## regular-density glassy SiO₂ (structure created by bond switching), one Kr atom, passing through a ring of 8 Si and 8 O at one periodic cell's bottleneck, centred 2.04 Å from the nearest atom of the undisturbed structure, closest contact 2.70 Å between Kr of the gas and O of the glass
r2SCAN+rVV10 results
remark: the glass is a bond-switching model
length of the hop over the barrier: 6.1 Å
largest net move of an atom of the glass in the hop over the barrier: 0.1 Å
barrier of that single hop from its shallower side (at coarser settings): 1.89 eV
barrier of that single hop from its deeper side (at coarser settings): 1.91 eV